formula  symmetry  case  theory  remark  result
MoWS2Se2  P-6m2, #187  (0001) biaxial strain, ε = +0.5%  PBE+D3(BJ)  without LO-TO splitting  highest Γ-point phonon frequency 453 1/cm
Na2H2OTe  Pm, #6  -  HSE06@PBE  -  theoretical VBM–CBM gap 2.08 eV